First-principles data

Formula & System & Functional & Remark & log10(reaction probability per collision from the gas) at 300 °C, site blocking by the layer ignored \\
\hline
the reaction MoOF4* → MoOF3* + F* on Mo(110) precovered with 7.1 CH3 per nm² & 1.12 nm² cell & harmonic transition-state theory on r2SCAN+rVV10//rev-vdW-DF2 & the same calculation in rev-vdW-DF2 missed its lab check on clean surfaces' barriers; the barrier may be too high, as the path starts above the reactants' lowest state; the layer rearranges into a higher form than its reference, and a lower one may exist; any barrier to entering the layer is left out; may be too fast, as any rise to the separated fragments isn't counted & 0.0 \\